Simulation summary

| compound | symmetry | system | functional | remark | result |
|---|---|---|---|---|---|
| Al$_4$GeSiS$_{10}$ | Pmn2$_1$ | neutral S monovacancy (V$_{S}$) (site 5 of 8), 32-atom host supercell, chemical potentials taken from the elemental phases | PBEsol | doubtful: it includes the strain energy of another functional's geometry | formation energy 3.18 eV |
| In$_5$GaSe$_6$ | Cm | - | PBE+D3(BJ) | - | lattice constant a 6.920 Å; lattice constant b 11.98 Å; lattice constant c 8.558 Å; density 5.431 g/cm³; mean distance to the nearest neighbour 2.598 Å; β of the conventional cell 105.6 ° |